Simulation summary

Calculations on diffusion of the Si vacancy along the coincidence interface of tetragonal WSi2(110) with Ta-terminated WC-type TaN(0001) (matched at 4:9 surface cells, rotated by 0.2°, TaN strained by 3.1% and 2.3%) with r2SCAN meta-GGA (remark: this method missed its lab check; an idealized interface) yield a diffusion barrier along [-111] of 1.09 eV, a migration activation energy in-plane, at right angles to [-111] of 1.36 eV, an excess migration barrier over bulk for the easiest direction of 0.41 eV and a migration barrier in the easiest direction minus the bulk's, plus the segregation energy of -0.99 eV.
With GGA-PBEsol, we obtain for diffusion of the Co vacancy along the coincidence interface of B20 CoSi(001) with Ti-terminated TiN(111) (coincidence-site match of 6:15 surface cells, θ = 0°, TiN strain 1.5%, -2.4%) (remark: the same calculation in r2SCAN missed its lab check; an idealized interface; not relaxed in its magnetic state; the interface was relaxed in a higher electronic state) a diffusion barrier along [100] of 2.83 eV and a diffusion barrier along [010] of 2.83 eV.
With RPBE, we obtain for the Au vacancy on Al/Au-terminated P21/m AuAl(10-1) (ideal cut, lowest-energy termination, cell with β = 92°) (remark: the same calculation in r2SCAN missed its lab check on pure metals' adatoms; a lower path may exist; this ideal face wouldn't be stable in equilibrium) a diffusion barrier E_m along [010] of 0.44 eV, an E_a of diffusion ∥ [010], formation energy included, stoichiometric crystal at 300 °C of 0.93 eV, a migration energy barrier transverse to [010] of 0.86 eV and a diffusion activation energy Q = E_f + E_m across [010], stoichiometric crystal at 300 °C of 1.36 eV.
With PBEsol on r2SCAN geometries, we obtain for vacancy-assisted W migration in nickel monoaluminide (Pm-3m) (on the Ni sublattice, in a pair with one Ni vacancy) (remark: not checked against measurements; an upper bound; activation energies built on it missed their lab check) a migration barrier in all three dimensions of 2.68 eV and a peak energy of the highest impurity–vacancy exchange step, measured from the most strongly bound impurity–vacancy pair of 2.68 eV.
Calculations on vacancy-assisted Al migration in ditungsten carbide (P-31m) (on the W sublattice, in a pair with one W vacancy) with HSE06 on r2SCAN geometries (remark: not checked against measurements; a hybrid on so coarse a k-mesh is unreliable in a metal; activation energies built on it missed their lab check) yield a diffusion barrier along [001] of 2.93 eV.
With GGA-PBEsol, we obtain for Ni migration by the vacancy mechanism in Cu (Fm-3m) (path: the lowest for long-range travel, on Cu's site, paired with a vacancy of Cu) a diffusion barrier of 1.14 eV.
Calculations on Be hopping between interstitial positions in beta-silicon nitride (path: the lowest for long-range travel along one line, charge +2) with r2SCAN meta-GGA (remark: not checked against measurements) yield a diffusion barrier of 0.32 eV.
With r2SCAN meta-GGA, we obtain for diffusion of the Ti self-interstitial along the metastable form of the coincidence interface of C54 TiSi2(001) with N-terminated wurtzite AlN(000-1) (interface built from 4 and 9 surface cells respectively, rotated 0.1° relative to each other, AlN strain components 2.5% and 1.9%, shortest cell edge a and longest c) (remark: this method missed its lab check; an idealized interface; the defect's lowest form includes an antisite, and might come apart; a path might leave an antisite behind; not relaxed in its magnetic state; the clean interface may be only metastable) a diffusion barrier along [110] of 2.62 eV, a migration activation energy in-plane, at right angles to [110] of 2.91 eV, an excess migration barrier over bulk for the easiest direction of 1.54 eV and a migration barrier in the easiest direction minus the bulk's, plus the segregation energy of -2.34 eV.
Calculations on a Si interstitial (Si(i)) in titanium disilicide (Fddd) (a < b < c) with GGA-PBEsol (remark: the same calculation in r2SCAN missed its lab check on diffusion in compounds) yield an energy barrier for migration in the a direction, E_m of 0.06 eV, a sum of defect formation energy and migration barrier along a, stoichiometric crystal at 300 °C of 2.54 eV, a migration barrier along b of 0.36 eV, an activation energy for diffusion along b (formation + migration), stoichiometric crystal at 300 °C of 2.83 eV, an activation energy for migration along [001] of 0.36 eV and a defect formation energy plus migration barrier along the c axis, stoichiometric crystal at 300 °C of 2.83 eV.
Calculations on As hopping between interstitial positions in m-hafnium oxide (path: the lowest for long-range travel along one line, charge +3) with r2SCAN meta-GGA (remark: not checked against measurements) yield a diffusion barrier of 3.32 eV, an activation volume for migration (positive when the barrier increases with pressure) of 4.3 Å³, a strain derivative of the migration barrier for biaxial strain in the (001) plane (tensile positive) of -56 meV/% and a slope of the hopping barrier versus tensile strain for uniaxial loading along [100] of -6 meV/%.
With GGA-PBEsol, we obtain for a Si-site vacancy (VSi) in palladium monosilicide (Pnma) (remark: the same calculation in r2SCAN missed its lab check on diffusion in compounds) an energy barrier for migration in the a direction, E_m of 1.26 eV, a sum of defect formation energy and migration barrier along a, stoichiometric crystal at 300 °C of 2.21 eV, a migration barrier along b of 0.93 eV, an activation energy for diffusion along b (formation + migration), stoichiometric crystal at 300 °C of 1.88 eV, an activation energy for migration along [001] of 1.26 eV and a defect formation energy plus migration barrier along the c axis, stoichiometric crystal at 300 °C of 2.21 eV.
With optB86b-vdW on r2SCAN geometries, we obtain for vacancy-assisted Fe migration in ruthenium aluminide (Pm-3m) (on the Al sublattice, in a pair with one Al vacancy) (remark: not checked against measurements; activation energies built on it missed their lab check) a migration barrier in all three dimensions of 3.74 eV and a peak energy of the highest impurity–vacancy exchange step, measured from the most strongly bound impurity–vacancy pair of 3.74 eV.
With GGA-PBEsol, we obtain for interstitial Al in Pd2Al3 (P-3m1) (remark: the same calculation in r2SCAN missed its lab check on diffusion in compounds) an E_m in the basal plane of 0.87 eV, an activation energy for diffusion in the basal plane (formation + migration), stoichiometric crystal at 300 °C of 1.34 eV, an activation energy for migration along [001] of 0.45 eV and a defect formation energy plus migration barrier along the c axis, stoichiometric crystal at 300 °C of 0.92 eV.
Calculations on vacancy-assisted Al migration in ditantalum nitride (P-31m) (on the Ta sublattice, in a pair with one Ta vacancy) with r2SCAN meta-GGA (remark: not checked against measurements; activation energies built on it missed their lab check) yield an in-plane migration barrier, (001) plane of 3.51 eV, an upper bound on the migration barrier for three-dimensional diffusion of 3.92 eV and a peak energy of the highest impurity–vacancy exchange step, measured from the most strongly bound impurity–vacancy pair of 0.84 eV.
With RPBE on r2SCAN geometries, we obtain for Ru migration by the vacancy mechanism in TiC (Fm-3m) (on Ti's site, paired with a vacancy of Ti) (remark: not checked against measurements; an upper bound; a lower path may be missing; activation energies built on it missed their lab check) a migration barrier in all three dimensions of 5.08 eV and a peak energy of the highest impurity–vacancy exchange step, measured from the most strongly bound impurity–vacancy pair of 5.01 eV.
With HSE06 on r2SCAN geometries, we obtain for Co hopping between interstitial positions in Ta2AlC (P63/mmc) (remark: not checked against measurements; a hybrid on so coarse a k-mesh is unreliable in a metal) an in-plane migration barrier, (001) plane of 0.38 eV.
Calculations on Al migration by the vacancy mechanism in WSi2 (I4/mmm) (on Si's site, paired with a vacancy of Si) with optB86b-vdW on r2SCAN geometries (remark: not checked against measurements; activation energies built on it missed their lab check) yield an in-plane migration barrier, (001) plane of 0.57 eV, an upper bound on the migration barrier for three-dimensional diffusion of 1.68 eV and a peak energy of the highest impurity–vacancy exchange step, measured from the most strongly bound impurity–vacancy pair of 0.52 eV.
Calculations on the Al adatom on Al/Lu-terminated L12 Al3Lu(111) (ideal cut) with RPBE (remark: the same calculation in r2SCAN missed its lab check on pure metals' adatoms; this ideal face wouldn't be stable in equilibrium) yield an E_m of 0.73 eV.
Calculations on vacancy-assisted Ni migration in hafnium nitride (Fm-3m) (on the N sublattice, in a pair with one N vacancy) with optB86b-vdW on r2SCAN geometries (remark: not checked against measurements; activation energies built on it missed their lab check) yield a migration barrier in all three dimensions of 3.14 eV and a peak energy of the highest impurity–vacancy exchange step, measured from the most strongly bound impurity–vacancy pair of 3.14 eV.
With GGA-PBEsol, we obtain for the Sb–vacancy pair moving on the As sublattice in CuAu-I ordered InGaAs2 (an ordered alloy, path: the lowest for long-range travel, charge +1) (remark: not checked against measurements) a diffusion barrier of 2.20 eV.
Calculations on Cu migration by the interstitial mechanism in Nb2N (P-31m) with RPBE on r2SCAN geometries (remark: not checked against measurements) yield an in-plane migration barrier, (001) plane of 1.30 eV, an upper bound on the migration barrier for three-dimensional diffusion of 2.60 eV and a solution energy at the highest saddle point, relative to bulk Cu of 5.44 eV.
With HSE06 hybrid DFT, we obtain for Si migration by the interstitial mechanism in hexagonal La2O3 (P-3m1) (path: the lowest for long-range travel within one plane, charge 0) (remark: not checked against measurements) a diffusion barrier of 1.12 eV.
With GGA-PBEsol, we obtain for diffusion of the interstitial H along the Σ13 (510)[001] symmetric tilt grain boundary in diamond-cubic Si (q = -1) (remark: not checked against measurements; no finite-size charge correction) a diffusion barrier along [001] of 0.64 eV, a diffusion barrier along [1-50] of 0.64 eV and an excess migration barrier over bulk for the easiest direction of 0.30 eV.
Calculations on the Ti vacancy on Si-terminated FeB-type TiSi(100) (ideal cut, lowest-energy termination) with GGA-PBEsol (remark: the same calculation in r2SCAN missed its lab check on pure metals' adatoms; its lowest form is Si vacancy plus Ti vacancy plus Si adatom; a lower path may exist; a lower form of the defect may exist; uses lower magnetic states in which it wasn't relaxed; this ideal face wouldn't be stable in equilibrium) yield a diffusion barrier E_m along [010] of 1.50 eV, an E_a of diffusion ∥ [010], formation energy included, stoichiometric crystal at 300 °C of 2.52 eV, a migration barrier along [010] relative to the lowest metastable state on the path of 1.16 eV, a transition-state energy relative to the unreconstructed defect for migration along [010] of 0.94 eV, a migration energy barrier transverse to [010] of 3.77 eV and a diffusion activation energy Q = E_f + E_m across [010], stoichiometric crystal at 300 °C of 4.79 eV.
Calculations on a Pt-site vacancy (VPt) in platinum dialuminide (Fm-3m) with RPBE (remark: the same calculation in r2SCAN missed its lab check on diffusion in compounds; a lower path may exist) yield a diffusion barrier of 2.58 eV and a diffusion activation energy Q, E_f + E_m, stoichiometric composition at 300 °C of 4.20 eV.
Calculations on Nb migration by the vacancy mechanism in Nb (Im-3m) (self-diffusion) with optB86b-vdW on r2SCAN geometries (remark: not checked against measurements) yield a migration barrier in all three dimensions of 0.56 eV.
With GGA-PBEsol, we obtain for N hopping between interstitial positions in rock-salt magnesium oxide (path: the lowest for long-range travel, charge -1) (remark: not checked against measurements) a diffusion barrier of 1.22 eV.
Calculations on diffusion of the Si vacancy along the coincidence interface of tetragonal MoSi2(110) with Ru(0001) (7:19 interface supercell, azimuthal rotation 4.2°, misfit strain of 1.6% and 1.3% taken up by Ru) with GGA-PBEsol (remark: the same calculation in r2SCAN missed its lab check; an idealized interface) yield a diffusion barrier along [-111] of 1.02 eV, a migration activation energy in-plane, at right angles to [-111] of 1.02 eV, an excess migration barrier over bulk for the easiest direction of 0.43 eV and a migration barrier in the easiest direction minus the bulk's, plus the segregation energy of -0.73 eV.
Calculations on diffusion of the Al vacancy along the metastable form of the coincidence interface of Al3Sc(111) with N-terminated wurtzite AlN(000-1) (coincidence-site match of 4:13 surface cells, θ = 13.9°, AlN strain 3.2%, 3.2%) with r2SCAN meta-GGA (remark: this method missed its lab check; an idealized interface; the clean interface may be only metastable) yield a diffusion barrier along [10-1] of 1.41 eV, a diffusion barrier along [-12-1] of 1.41 eV, an excess migration barrier over bulk for the easiest direction of 0.36 eV and a migration barrier in the easiest direction minus the bulk's, plus the segregation energy of -0.81 eV.
With GGA-PBEsol, we obtain for diffusion of the Si vacancy along the (111) twin boundary in MnP-type NiSi (remark: not checked against measurements) a diffusion barrier along [1-10] of 1.65 eV, a migration activation energy in-plane, at right angles to [1-10] of 1.65 eV, an excess migration barrier over bulk for the easiest direction of 0.70 eV and a migration barrier in the easiest direction minus the bulk's, plus the segregation energy of 0.15 eV.
Calculations on Ar hopping between interstitial positions in monoclinic gallium oxide (path: the lowest for long-range travel along one line, charge 0) with r2SCAN meta-GGA (remark: not checked against measurements) yield a diffusion barrier of 0.32 eV, an activation volume for migration (positive when the barrier increases with pressure) of 0.3 Å³, a strain derivative of the migration barrier for biaxial strain in the (001) plane (tensile positive) of -7 meV/% and a slope of the hopping barrier versus tensile strain for uniaxial loading along [100] of 7 meV/%.
With r2SCAN+rVV10, we obtain for diffusion of the Al vacancy along the coincidence interface of Al3Sc(111) with two sheets of graphene (3:16 interface supercell, layers twisted by 30°, graphene lattice strained 1.8% and 1.8%) (remark: the same calculation in r2SCAN missed its lab check; an idealized interface) a diffusion barrier along [10-1] of 1.36 eV, a diffusion barrier along [-12-1] of 1.36 eV, an excess migration barrier over bulk for the easiest direction of 0.31 eV and a migration barrier in the easiest direction minus the bulk's, plus the segregation energy of -0.01 eV.